Simulation summary

the Al1 Ge1 Li1(311) surface (space group F-43m, No. 216) was studied in DFT-r2SCAN, where its surface energy equals 1.10 J/m^2.